Sr7In3N2 (Cmmm)
functional: DFT-r2SCAN
enthalpy of formation: -0.63 eV/atom

Ba2Cu2NpS5 (#12)
functional: DFT-r2SCAN
net magnetization: 0.00 μB/atom

La2IrAl8 (#123)
functional: DFT-r2SCAN
bandwidth of hyperbolic dispersion: 0.00 eV
mean interband ε″ (800–2500 nm): 27

TiVMo3 (#63)
functional: DFT-r2SCAN
imaginary dielectric function ε2 (interband only) at 3 eV: 20
imaginary dielectric function ε2 (interband only) at 5 eV: 16